Computed values

| compound | system | functional | remark | result |
|---|---|---|---|---|
| amorphous InGaZnO4 | O atom (bonded to 2 In, 1 Ga and 1 Zn; 2.78 Å from the defect) at interstitial H (charge -1; as a hydroxyl; nearest metals Zn at 2.4 Å, Zn at 2.5 Å, Ga at 2.5 Å, Ga at 2.5 Å and In at 2.8 Å) | HSE06 on r2SCAN geometries | such values missed their lab check; a learned potential made the glass; metals trap two of the electrons, and in HSE06 such forms are almost never as stable as charge +1; the sign means little, as η is near 1 | quadrupole coupling C_Q of ¹⁷O 1.77 MHz |
| methyl-functionalized amorphous SiO<sub>2</sub> (model of SiOCH) with 2.8 Si-CH<sub>3</sub>/nm² and 1.4 OH/nm² | reaction O-H* + RuCpEt(CO)2 → O-Ru(C5H5)(CO)2* + C2H6 (RuCpEt(CO)2 = dicarbonyl(cyclopentadienyl)(ethyl)ruthenium), 1.45 nm² periodic slab, gas held at 10 Pa | transition-state theory on ωB97M-V//r2SCAN+rVV10 | r2SCAN+rVV10 missed its lab check on sticking probabilities; a lower path may exist; one patch of a glass that a learned potential made; the slab may have a lower form; with estimated vibrations | log10 of the rate constant of the reaction from the adsorbed state in s⁻¹ (250 °C) -0.7 |
| clean Si(100)-p(2×2) asymmetric-dimer surface after addition of 10.2 Cl/nm² | one impact of a neutral 25 eV Ar atom, incident along the normal, aimed at a point 0.1 Å from the highest atom, which is Cl, on a line that passes 0.10 Å from Cl 1.0 Å above the top and 1.68 Å from Si at the top, slab at 0 K, depths below the host's highest atom, negative above it | r2SCAN molecular dynamics | one trajectory, not a mean | gain in potential energy (at 463 fs) 12.47 eV; gain in potential energy (at 505 fs) 11.82 eV |
| unsupported 6-cation-layer (010) slab cleaved from ferroelectric o-HfO<sub>2</sub> (Pca21) | polar axis along c, each face with 2 extra O in peroxide form per 26 Å² surface cell | r2SCAN+rVV10 | not checked against measurements | mean bond length in cation layer 1 (counted from the face with the higher vacuum level) 2.101 Å; mean bond length in cation layer 2 (counted from the face with the higher vacuum level) 2.128 Å; mean bond length in cation layer 3 (counted from the face with the higher vacuum level) 2.130 Å; mean bond length in cation layer 4 (counted from the face with the higher vacuum level) 2.126 Å; mean bond length in cation layer 5 (counted from the face with the higher vacuum level) 2.118 Å; mean bond length in cation layer 6 (counted from the face with the higher vacuum level) 2.224 Å |
| hcp Ru (11-22)[1-100] symmetric tilt grain boundary containing Ni | one solute per 0.95 nm² of boundary area | DFT (r2SCAN) | only its sign was checked against measurements; the host has moments that may be an artifact | Rice-Wang change in the work of separation per solute atom (negative if embrittling) (solute at its most stable site on either fracture surface) -0.56 eV; change in the work of separation per area (solute at its most stable site on either fracture surface) -0.09 J/m² |